Calculated properties

HfSiO4 (I41/amd), vacancy of Hf, charge -1, spin 1/2, about C1 symmetry, nucleus: Si with 4 O at 1.63 Å, 3.45 Å from the atom with the most spin
functional: DD-PBE0 on HSE06 geometries
remark: this charge is never the stable one; the isotropic part lacks core polarization
isotropic ²⁹Si hyperfine coupling a: 1.07 MHz
axial ²⁹Si hyperfine coupling b (A∥ = a + 2b): -0.38 MHz

amorphous InGaZnO4 (cooled at 270 K/ps), O atom (neighbours Ga at 1.79 Å (which has 4 O), Zn at 1.93 Å (4 O), Zn at 1.99 Å (4 O); 2.6 Å from the defect) at interstitial H (charge -1; as H on metal; nearest metals Ga at 1.6 Å, Ga at 2.0 Å, In at 2.6 Å, Zn at 3.5 Å and Zn at 3.5 Å)
functional: HSE06 ΔSCF on r²SCAN geometries
remark: not checked against measurements; a learned potential made the glass; usually not the lowest form at this charge; without the cell's charged background, about 0.2 eV higher per unit of positive charge
core-level O 1s binding-energy shift (relative to its element's mean in the defect-free film): -0.65 eV

reaction in which H3PO4 cleaves the B–O bond of the borosilicate glass model fragment B(OH)2-OSi(OH)3 in an aqueous medium, extra explicit waters: 3, etchant: 1 M, mechanism: associative
functional: r²SCAN-D4/SMD//B3LYP-D4
remark: this method missed its lab check
Gibbs energy barrier at 25 °C (largest rise from the reactants or any minimum reached first): 40.7 kJ/mol
log10 of the Eyring rate per bond in s⁻¹ (25 °C, 1 mol/L of etchant): 5.7

Ir (Fm-3m, #225), vacancy-mediated jump of one Rh solute atom into an adjacent vacant Ir site, jump vector (0, 0.5, 0.5) in fractional coordinates, jump length 2.72 Å
functional: RPBE
remark: not checked against measurements
energy barrier: 2.04 eV

HF/α-Al2O3(1-102) adsorption system, bare surface, coverage 0.82 per nm², reacted: split into F (on Al) and H (on O), 1 F-H bond opened
functional: r²SCAN+rVV10
net Bader charge on the adsorbate's original atoms: -0.23 e
vacuum level shift on adsorption: 0.29 eV

H-covered diamond(111), reaction CH3(g) + H* → CH4(g) (abstraction by a radical) at a surface C atom, 0.88 nm² slab cell
functional: transition-state theory on RPBE//r²SCAN+rVV10
remark: r2SCAN+rVV10 missed its lab check on barriers
log10 of the rate of crossing the barrier in s⁻¹ (from the gas at 1 Torr, per free site, 700 °C): 1.2
log10 of the rate of crossing the barrier in s⁻¹ (from the gas at 1 Torr, per free site, 900 °C): 1.8
log10 of the rate of crossing the barrier in s⁻¹ (from the gas at 1 Torr, per free site, 1100 °C): 2.2

reaction Ti(CH3CH(CH2)CH3)(N(CH3)2)2Cl* → Ti(N(CH3)2)2Cl* + CH3CH(CH2)CH3* on Al-terminated γ-TiAl(110)
functional: harmonic transition-state theory on r²SCAN+rVV10//rev-vdW-DF2
remark: the same calculation in rev-vdW-DF2 missed its lab check on barriers; the energy of spin polarization is rev-vdW-DF2's; the program warned about an electronic state; the slab's lower magnetic state isn't used
log10 of the forward rate constant in s⁻¹ (200 °C): 7.8
log10 of the forward rate constant in s⁻¹ (300 °C): 8.8
log10 of the forward rate constant in s⁻¹ (400 °C): 9.5
log10 of the backward rate constant in s⁻¹ (300 °C, per site at unit coverages): 4.2

gaseous Al(SiH3)Cl, name: chloro(silyl)aluminium
functional: ωB97M-V//ωB97X-D3(BJ)
change in the cation's energy on relaxing from the neutral's geometry: -0.86 eV
change in the anion's energy on relaxing from the neutral's geometry: -0.47 eV

rutile TiO2 with 1 La for Ti and 1 F for O in 8 formula units, lowest arrangement found, stress-free, space group P1, the ideal rutile cell's axes a ≤ b
functional: LDA
remark: not checked against measurements; the rutile cell is partly reconstructed
lattice constant a: 4.890 Å
lattice constant b: 4.921 Å
lattice constant c: 2.946 Å
volume per formula unit: 34.97 Å³
largest deviation of a cell angle from 90°: 9.4 degrees

amorphous In-Ga-Zn oxide (In:Ga:Zn = 2:1:1), In atom (bonded to 5 O; to 4 O without the defect; 3.88 Å from the defect) at interstitial H (charge -1; as H on metal; nearest metals In at 1.8 Å, Zn at 1.9 Å, Zn at 1.9 Å, Zn at 2.3 Å and Ga at 3.2 Å)
functional: LAK on r²SCAN geometries
remark: such values missed their lab check, which had only other elements; a learned potential made the glass; usually not the lowest form at this charge
quadrupole coupling C_Q of ¹¹⁵In: 256 MHz

reaction Ru(C2H5)Cp(CO)2* → Ru(cyclo[CCHCHCHCH])(C2H5)(CO)2* + H* on Ru(0001) precovered with 7.5 H per nm², simulation cell of 1.59 nm² in the surface plane
functional: harmonic transition-state theory on RPBE//rev-vdW-DF2
remark: may be too fast, as any rise to the separated fragments isn't counted
log10 of the forward rate constant in s⁻¹ (200 °C): 9.1
log10 of the forward rate constant in s⁻¹ (300 °C): 9.8
log10 of the forward rate constant in s⁻¹ (400 °C): 10.2
log10 of the reaction probability per collision from the gas (300 °C, if the layer doesn't block it): -9.7

diamond cubic Si, chlorine on a lattice site (ClSi), charge +2, spin 1/2, about C2v symmetry, nucleus: Si with 4 Si at 2.35 to 2.36 Å, 3.89 Å from the atom with the most spin, mean of 2 alike
functional: PBEsol on HSE06 geometries
remark: another electronic state than HSE06's
net spin on the atom (in its Voronoi cell): 0.002 electrons

antipolar orthorhombic (Pbca) Hf0.5Zr0.5O2 with Si on 3.12% of the cation sites, stress-free, one quasi-random Zr16Hf15SiO64 cell
functional: PBEsol
remark: not checked against measurements
energy relative to the polar Pca21 phase: -0.2 meV per formula unit

gaseous Os3(CO)12 in the saturated vapor over solid Os3(CO)12, molecular crystal, space group P21/c, Z = 4 in the primitive cell
functional: rev-vdW-DF2
remark: this method missed its lab check on differences between like compounds; melting and decomposition are ignored; this method overstates metal-organics' vapor pressures, on average over tenfold; this functional's sublimation energies depend on the pseudopotentials
mole fraction (at the temperature where the vapor pressure is 1 Torr): 1

amorphous oxide with a metal composition of In:Ga:Zn = 5:1:3, 20 O atoms (those within 4 Å of the defect) at an O vacancy holding two H (charge 0; as two H on metals; the missing O was bonded to 3 In and 1 Zn; nearest metals In at 2.0 Å, In at 2.5 Å, Zn at 2.5 Å, In at 2.7 Å and In at 2.8 Å)
functional: r²SCAN
remark: not checked against measurements; a learned potential made the glass; includes a lasting rearrangement of the glass
mean initial-state O 1s binding-energy shift (relative to the same atoms without the defect): 0.19 eV

short-circuited HfN(111)/Al0.67Sc0.33N(0001)/HfN(111) capacitor with a wurtzite film and Hf-terminated electrodes, t = 8 cation layers, cation-ordered alloy (minority species in zigzag chains), HfN (B1) strained to lattice-match the film, abrupt monodomain model, P directed toward this interface
functional: r²SCAN+rVV10
remark: not checked against measurements
distance from the film's outermost cations to the electrode's first plane: 2.33 Å
buckling of the electrode's first plane: 0.03 Å
Bader charge of the nearer half of the electrode: 3.64 e/nm²
mean Bader charge of the film's outermost N: -2.24 e
greatest height of the film's N beyond its outermost cations: -0.42 Å

hcp Co (P63/mmc, #194), fluorine interstitial (F_i), in the lowest-energy configuration along its migration path
functional: RPBE
remark: a rival form or path lies close; this method missed its lab check
relaxation volume: 16.9 Å³

dissociative ionization of gas-phase BOCl2 by electron impact to give BCl2⁺ + O + 2e⁻
functional: CCSD(T)//ωB97X-D3(BJ)
remark: not checked against measurements
thermochemical threshold energy at 0 K: 13.08 eV

P42/nmc-phase ZrO2 whose cation sites are 3.12% Sr and whose O sites are 1.56% vacant, the vacancies compensating the dopant, lattice-matched to the polar phase's (111) plane under -3% biaxial strain, own minimum-energy orientation, cation disorder from a single Zr31SrO63 SQS
functional: PBEsol
remark: not checked against measurements; the tetragonal cell is distorted, and is tetragonal only on average
mean optical permittivity: 5.30

asymmetric 48.9° grain boundary (1 -4 0)/(-10 -2 7) (Σ51) in bcc Nb
functional: r²SCAN
remark: may depend on the cell's size
excess volume per area: 0.15 Å
shortest Nb-Nb distance: 2.52 Å

aqueous oxidation of the Si-Si bond of SiF-Si across the dimer of a nine-atom cage cut from Si(100) and capped with H (a cluster model of silicon) by H2O2, explicit solvation by 3 extra waters, 1 molar etchant, oxidation in more than one elementary step
functional: PBE0-D3(BJ)/SMD//B3LYP-D4
remark: this method missed its lab check
Gibbs energy barrier at 25 °C (largest rise from the reactants or any minimum reached first): 71.6 kJ/mol
log10 of the Eyring rate per bond in s⁻¹ (25 °C, 1 mol/L of etchant): 0.3

Ni adatom on Ni/Si-terminated fluorite NiSi2(110), surface reconstruction not considered
functional: PBEsol + transition-state theory with r²SCAN vibrations
remark: the same calculation in r2SCAN missed its lab check on pure metals' adatoms; which defect holds an off-stoichiometry is unsure; a lower path may exist; this ideal face wouldn't be stable in equilibrium
log10 of the surface mass-transport diffusivity δD in cm³/s at 100 °C (across [-110], stoichiometric crystal): -43.1
log10 of the surface mass-transport diffusivity δD in cm³/s at 300 °C (across [-110], stoichiometric crystal): -30.9
log10 of the surface mass-transport diffusivity δD in cm³/s at 400 °C (across [-110], stoichiometric crystal): -27.5

aqueous [Cu(C2H2N3)(H2O)] complex, linear, singlet, ligand bound by 1 ring N; ligand, in any protonation state: 1,2,3-triazole
functional: ωB97M-V/SMD//B3LYP-D4 with no outer waters
intrinsic atomic orbital charge on Cu: 0.71 e
intrinsic atomic orbital charge on the 1,2,3-triazole ligand: -0.81 e
intrinsic atomic orbital charge on the water ligand: 0.11 e
intrinsic atomic orbital charge on the most positive H: 0.447 e

the bcc Nb(110) / fcc Rh(111) junction, listed from the bottom up, matched at 9:11 surface cells, strained by up to 0.3%, each crystal's close-packed rows turned from the last one's by 5°
functional: r²SCAN + Landauer transport
remark: this method missed its lab check; an idealized interface; it has moments that may be an artifact
specific resistance: 0.777 fΩ m²
mean electron reflection probability (incident from the lower Nb): 57.9 %
mean electron reflection probability (incident from the upper Rh): 64.3 %
Landauer conductance per area: 0.7862 ×10¹⁵ S/m²